{"formula": "HCHO/Si(100)-(2×1)-Cl (one Cl bonded to each dimer atom)", "case": "coverage 0.85 per nm², reacted: its O on 1 Si, its C on 1 Si, inserted into a surface bond, and in the surface 1 Si-Si bond opened", "xc": "ωB97M-V//r2SCAN+rVV10", "remark": "not checked against measurements; other products may be lower", "energy of reactive adsorption from the gas phase, negative for exothermic adsorption [eV]": -1.45}
{"formula": "reaction Al(C2H5)2* + ScBr3* → Al(C2H5)2Br* + ScBr2* on the Al/Sc-terminated Al3Sc(111) surface", "xc": "optB88-vdW//rev-vdW-DF2", "remark": "the same calculation in rev-vdW-DF2 missed its lab check", "activation energy Ea (reference: reactants adsorbed separately) [eV]": 1.23}
{"formula": "aqueous cleavage of the Si-O bond of Si(OH)2-O in the ring Si(OH)2O(Si(OH)2O)2 (a cluster model of strained SiO2) by HF with H3O⁺", "case": "1 M pre-complexed etchant, +3 explicit H2O, associative route", "xc": "LC-ωPBE-D3(BJ)/SMD//B3LYP-D4", "remark": "this method missed its lab check; in ωB97M-V/SMD it lies below a neighboring minimum, so is no barrier from that side", "Gibbs free energy of the second transition state (H transfer) relative to the separated reactants at 25 °C [kJ/mol]": 37.8}
{"formula": "Al/Ta co-substituted Pca2₁ HfO2 (Al on 6.25% of cation sites, Ta on 6.25% of cation sites)", "case": "(001) thin film under 0% biaxial strain, one quasirandom Hf28Al2Ta2O64 supercell", "xc": "r2SCAN+rVV10", "remark": "not checked against measurements", "lattice parameter a [angstrom]": 5.233, "b lattice parameter [angstrom]": 4.979, "unit-cell edge c [angstrom]": 5.022}